Simulation summary

crystal & symmetry & theory & p-type doping limit above the VBM [eV] & depth of the n-type pinning level below the bottom of the conduction band [eV] \\
\hline
tetragonal ordered Ga0.25Al0.75N & I-42m, tetragonal & DFT (r2SCAN) & 0.28 & -0.63 \\